DFT results

[vdW-DF-cx] PdPtSn [P-62m] (remark: doubtful): electronic density of states near the Fermi level (within about 0.4 eV) = 0.284 states/eV per atom
[r²SCAN] Mg2Sc6O [Fm-3m], Ca_Mg defect, 1 in every 8 substituted: electronic density of states near the Fermi level (within about 0.4 eV) = 1.085 states/eV per atom
[PBEsol] HfSiO4 [I41md]: hole effective mass (harmonic mean over directions) = 1.709 mₑ
[PBEsol] Cu5Sn [Cmmm]: mean atomic volume = 13.0 Å³/atom
[r²SCAN] Sr3Ga2P4 [C2/c], Ge substituting for Ga, 1 in 8: substitution energy = 1.57 eV
[PBEsol] Fe4CoPt2Ni(110) slab [P4mm], 7.5 Å thick film: work function = 4.96 eV
[PBEsol] Au2Cu, film with its surfaces parallel to the (001) planes, ca. 11 Å thick, outermost gold exchanged for silver: work function = 4.50 eV
[r²SCAN] ordered Cd0.8Hg0.2S0.8Se0.2(010) slab [Cm], 8.3 Å thick film: EA = 4.35 eV
[PBEsol] Ti3Ge [Cmcm]: electronic density of states near the Fermi level (within about 0.2 eV) = 0.932 states/eV per atom, isotropic shear modulus μ (Hill approximation) = 60.93 GPa, E_VRH = 158.7 GPa, νH = 0.302, longitudinal wave speed cL in a polycrystal = 6.099 km/s, polycrystalline shear wave velocity = 3.247 km/s
[HSE06] Hf2Ni4ZnIn(10-10) slab [P-3m1], 7.2 Å thick film: computed band-gap energy = 0.00 eV
[mBEEF] Ba2Ca2SbBiS(100) slab [I4mm], 5.2 Å thick film (remark: doubtful: it includes the strain energy of another functional's geometry): surface formation energy = 0.43 J/m²
[PBEsol] Zr3Ta5C8 [C2/m]: electronic density of states near the Fermi level (within about 0.4 eV) = 0.276 states/eV per atom
[r²SCAN] Co2Pt3Ni(0001) slab [P-3m1], 6.4 Å thick film (remark: doubtful): electronic density of states near the Fermi level (within about 0.2 eV) = 0.872 states/eV per atom, spin polarization near the Fermi level = -66.56 %
[PBEsol] Ni2TlSe2(101) slab [I4/mmm], 7.3 Å thick film: electronic density of states near the Fermi level (within about 0.2 eV) = 0.925 states/eV per atom
[r²SCAN] Na2LiIrCl6 [R3], V_Ir^{0} defect, supercell size: 40 atoms: average displacement of first-nearest-neighbor atoms away from the defect site = 0.399 Å, largest host-atom relaxation distance = 0.927 Å
[HSE06] Sc5RuAu4(110) slab [P4/mmm], 9.3 Å thick film (remark: doubtful: it includes the strain energy of another functional's geometry): surface formation energy = 1.37 J/m²